Calculated properties

## ScAlN2, (001) thin film, ~8 Å thick ({100} of the parent cubic lattice), outermost Sc replaced by Ga
HSE12 results
IP: 5.4 eV

## AgZn2BO4 (100) surface [I-42m, tetragonal], film 11.8 angstroms in thickness
DFT-HSE06 results
IP: 7.4 eV

## MgAg2GeS4 (100) surface [I-4, tetragonal], film 8.5 angstroms in thickness
HISS results
IP: 7.1 eV

## Cu2CdGeSSe3 (010) surface [Cm, monoclinic], film 8.0 angstroms in thickness
HSEsol results
IP: 6.2 eV

## CaPb2Te3 (10-10) surface [P-3m1, trigonal], film 11.8 angstroms in thickness
DFT-PBEsol results
IP: 4.8 eV

## Pb2CdS3 [Imm2], (100) surface, 8.4 Å film
DFT-PBEsol results
IP: 4.8 eV

## Li9BiSb2 (001) surface [Immm, orthorhombic], film 20.8 angstroms in thickness
LAK results
IP: 3.8 eV

## Mg2HfO4 (110) surface [C2/m, monoclinic], film 12.6 angstroms in thickness
DFT (LDA) results
IP: 5.9 eV

## BiSb3Se6 (010) surface [P2_1/m, monoclinic], film 8.0 angstroms in thickness
HISS+SOC results
IP: 5.9 eV

## Ag2ClBr [Fmm2], (100) surface, 5.6 Å film
mTASK results
IP: 5.9 eV

## platinum disulfide (PtS2) [Fd-3m, cubic], (001) face, film 7.5 angstroms in thickness
HLE17 results
IP: 6.9 eV

## CaHgO2 (11-20) surface [P6_3/mmc, hexagonal], film 5.3 angstroms in thickness
DFT (LDA) results
IP: 4.8 eV